First-principles data

Sc₂SiO₅ (scandium oxyorthosilicate) (space group Cmc2₁, #36)
functional: GGA-PBEsol
remark: without LO-TO splitting
highest Γ-point phonon frequency: 999 cm^-1

RbK₄CuO₂Te (space group P4/mmm, #123), at the lattice parameters of RbK₄CuO₂Se
functional: r²SCAN
remark: without LO-TO splitting
highest Γ-point phonon frequency: 652 cm^-1

InCu₃O₂ (space group P2, #3)
functional: MACE-MPA-0+D3(BJ) (machine-learned potential)
remark: doubtful: it relaxed to a cell whose proportions differ from the given one's by over 8%; without LO-TO splitting
highest Γ-point phonon frequency: 642 cm^-1

In₂BNP₂ (space group Cm, #8)
functional: PET-OMat-S (machine-learned potential)
remark: without LO-TO splitting
highest Γ-point phonon frequency: 910 cm^-1